1. monoclinic ZrO2 (P21/c), La on Zr's site, charge 0, spin 1/2, about C1 symmetry: hybrid DFT (HSE06) (remark: a lower, rearranged state exists) net spin on all the La atoms 0.02 electrons, net spin on all the O atoms 1.01 electrons, net spin on all the Zr atoms -0.03 electrons
2. hexagonal La2O3 (P-3m1, trigonal), missing oxygen atom (v_O), net charge -1, electron spin 1/2, O lattice position surrounded by 6 La atoms at distances averaging 2.73 Å, symmetry close to C_3v: DD-PBE0 on HSE06 geometries (remark: this charge is never the stable one; the defect's images may have set the spin's place) net spin on all the La atoms 0.53 electrons, net spin on all the O atoms 0.47 electrons